Simulation summary

We ran PET-MAD-S 1.6 (machine-learned potential) on tetragonal Pd2SrAsGe (I4mm, no. 107) and found that its lowest optical phonon at the zone centre (negative if imaginary) is 53.02 cm⁻¹.
We ran MEAM (force field) on orthorhombic intermetallic Fe7Co (Cmmm, no. 65) and found that its lowest optical phonon at the zone centre (negative if imaginary) is 40.51 cm⁻¹.
When β-indium monoselenide (P6_3/mmc, no. 194) is calculated with PET-OMAD-S+D3(BJ) (machine-learned potential), the lowest optical phonon at the zone centre (negative if imaginary) is 14.30 cm⁻¹.
We ran MACE-MPA-0 (machine-learned potential) on LaMoGe3 (P63/mmc) and found that its lowest optical phonon at the zone centre (negative if imaginary) is 61.02 cm⁻¹.
We ran PBEsol on hexagonal zinc selenide (+1% uniaxial strain along [0001], other dimensions held) and found that its lowest optical phonon at the zone centre (negative if imaginary) is 52.53 cm⁻¹.
We ran PET-MAD-S 1.6 (machine-learned potential) on rhombohedral CuZrH6 (copper zirconium hydride) (R-3m, no. 166) and found that its lowest optical phonon at the zone centre (negative if imaginary) is -197.5 cm⁻¹.
We ran PET-OMat-S (machine-learned potential) on rhombohedral HgZnSe2 (mercury zinc selenide) (R3m, no. 160) (-1% biaxial strain in the (0001) plane) and found that its lowest optical phonon at the zone centre (negative if imaginary) is 32.52 cm⁻¹.
We ran r²SCAN on a 2D form of TiSnS4 (titanium tin sulfide) and found that its lowest optical phonon at the zone centre (negative if imaginary) is -115.2 cm⁻¹.
When monoclinic Cd3HgZnS5 (cadmium mercury zinc sulfide) (Cm, no. 8) is calculated with PBEsol, the lowest optical phonon at the zone centre (negative if imaginary) is 28.82 cm⁻¹.
When rhombohedral ScLaB2S6 (R-3, no. 148) is calculated with PET-OMat-S+D3(BJ) (machine-learned potential), the lowest optical phonon at the zone centre (negative if imaginary) is -60.90 cm⁻¹.
We ran BLYP on a sheet of InCl3 and found that its lowest optical phonon at the zone centre (negative if imaginary) is 58.90 cm⁻¹.
We ran PET-OMAD-S+D3(BJ) (machine-learned potential) on orthorhombic TaVO5 (tantalum vanadium oxide) (Pmn2_1, no. 31) (+0.8% biaxial strain in the (010) plane) and found that its lowest optical phonon at the zone centre (negative if imaginary) is 11.66 cm⁻¹.
We ran PET-OMAD-S (machine-learned potential) on Ti2NbN3 (I4/mmm) and found that its lowest optical phonon at the zone centre (negative if imaginary) is -110.8 cm⁻¹.
When rhombohedral WSTe (R3m, no. 160) (at 4 GPa) is calculated with PBE+D3(BJ), the lowest optical phonon at the zone centre (negative if imaginary) is 156.9 cm⁻¹, the mean electronic relative permittivity is 16.33 and the long-wavelength refractive index (mean over directions) is 4.041.
When tetragonal Ga3AlAs4 (gallium aluminum arsenide) (P-4m2, no. 115) (+2% biaxial strain in the (001) plane) is calculated with GFN1-xTB (tight binding), the lowest optical phonon at the zone centre (negative if imaginary) is 56.82 cm⁻¹.
We ran PBE on tetragonal PbSi4Ge5 (I-4m2, no. 119) and found that its lowest optical phonon at the zone centre (negative if imaginary) is 32.61 cm⁻¹.
When orthorhombic GeSi7 (Pmm2, no. 25) is calculated with PET-OMat-S (machine-learned potential), the lowest optical phonon at the zone centre (negative if imaginary) is 112.4 cm⁻¹.
We ran r²SCAN on cubic KMgH3 (potassium magnesium hydride) (Pm-3m, no. 221) and found that its lowest optical phonon at the zone centre (negative if imaginary) is 194.6 cm⁻¹.
We ran PET-OMat-S (machine-learned potential) on Mg2Hg2STe3 (Pmm2) and found that its lowest optical phonon at the zone centre (negative if imaginary) is 18.83 cm⁻¹.
We ran PBE on tetragonal TaNbC2 (tantalum niobium carbide) (P4/mmm, no. 123) and found that its lowest optical phonon at the zone centre (negative if imaginary) is 177.7 cm⁻¹.
We ran PBEsol on tetragonal intermetallic PbAl7 (P4/mmm, no. 123) and found that its lowest optical phonon at the zone centre (negative if imaginary) is 64.80 cm⁻¹.
When BaCu2S3 (Cmcm) is calculated with PET-OMat-S (machine-learned potential), the lowest optical phonon at the zone centre (negative if imaginary) is 49.14 cm⁻¹.
We ran PBEsol on WO3 (Pm-3m) (remark: doubtful) and found that its lowest optical phonon at the zone centre (negative if imaginary) is -300.2 cm⁻¹.
When rock-salt silicon carbide (+3% biaxial strain in the (001) plane, other dimensions held) is calculated with PET-OMat-S (machine-learned potential), the lowest optical phonon at the zone centre (negative if imaginary) is 223.3 cm⁻¹.